r2SCAN+rVV10 predicts that the (131) surface of ThFe2SiC in Cmcm has a work function φ of 3.62 eV.
r2SCAN predicts that CrNi6Cu in No. 123 (remark: the magnetic order is undecided) has a net spin moment of 0.00 μB/atom.
r2SCAN gives GeMoO2 in No. 2 (spin polarization neglected) a theoretical density of 6.75 g/cc, an atomization energy per atom of 5.17 eV per atom and a DOS at E_F of 0.359 per eV per atom.
the study of doping limits (r2SCAN+rVV10, against HSE06's band edges) gives stannite CuZn2InS4 an n-type doping limit below the CBM of 0.55 eV and an E_F − E_V at the p-type doping limit of 0.40 eV.
r2SCAN predicts that CaLaAlO4 in No. 107 (element: O, face: (1 0 0)) has an energy to create one oxygen vacancy on a crystal facet of 6.09 eV.
r2SCAN predicts that Pd3Se4 in No. 227 has a shear modulus μ of 16 GPa and an elastic modulus (E) of 46 GPa.
r2SCAN gives Sc2ZrN3 in No. 71 a formation enthalpy of -2.15 eV per atom.
r2SCAN gives YSc2Te in No. 63 a maximum magnetic moment on an individual atom of 0.20 μB, a magnetisation μ_0M of 0.11 T, a magnitude of the spin polarisation of the Fermi-level density of states of 7 % and an energetic preference for ferromagnetism over the lowest-lying alternative ordering of 4 meV per magnetic atom.